Computed values

r2SCAN gives an arsenic interstitial defect (As_i) in diamond cubic Si (#227) (charge -1) (remark: such values missed their lab check; one k-point can split like atoms by about 0.3 eV; the frozen core may make Si's shifts 10 to 20% too large) an initial-state Si 2p core-level binding-energy shift relative to the perfect crystal, averaged over 2 atoms 2.3 Å from the defect center of -0.54 eV, an initial-state Si 2p core-level binding-energy shift relative to the perfect crystal, averaged over 2 atoms 2.6 Å from the defect center of -0.19 eV, an initial-state Si 2p core-level binding-energy shift relative to the perfect crystal, averaged over 2 atoms 2.9 Å from the defect center of -0.20 eV, an initial-state Si 2p core-level binding-energy shift relative to the perfect crystal, averaged over 2 atoms 3.4 Å from the defect center of -0.34 eV, an initial-state Si 2p core-level binding-energy shift relative to the perfect crystal, averaged over 2 atoms 3.5 Å from the defect center of -0.18 eV and an initial-state Si 2p core-level binding-energy shift relative to the perfect crystal, averaged over 2 atoms 3.6 Å from the defect center of -0.22 eV.